Simulation summary

[PBEsol on HSE06 geometries] wurtzite aluminum nitride, Ti-C pair (Ti_Al–C_N), charge -1, spin 1/2, about Cs symmetry, nucleus: Al with 4 N at 1.87 to 1.90 Å, 3.03 Å from the atom with the most spin, mean of 2 alike: e²qQ/h of ²⁷Al = 1.44 MHz, spin density integrated over the atom's Voronoi cell = 0.006 electrons
[DD-PBE0 on HSE06 geometries] α-Al2O3 in R-3c, N on O's site next to Y on Al's site, charge 0, spin 1/2, about C1 symmetry, nucleus: Al with 5 O at 1.83 to 1.99 Å and 1 N at 1.92 Å, 1.92 Å from the atom with the most spin (remark: the sign means little, as η is near 1): e²qQ/h of ²⁷Al = 4.33 MHz